First-principles data

crystal	case	theory	remark	binding energy Eb of the carbon 1s level with respect to the vacuum level of the surface without adsorbates (calibrated to one measured line) [eV]
(101) surface of α-cristobalite SiO₂ with a single-silanol density of 4.9 nm⁻²	C atom (in C6H15O6Si; bonded to 2 H, O and C; one of 2 alike) of the adsorbed product of the step O-Si(OEt)3* + O3 → O-Si(OEt)2(OCHMe-OOOH)* (earlier: Si(OEt)4 binds at O-H and loses OEt as EtOH), surface coverage 0.61 nm⁻²	HSE06 ΔSCF on r²SCAN+rVV10 geometries	its lab check passed, but had no case like this; the product may have lower forms	292.43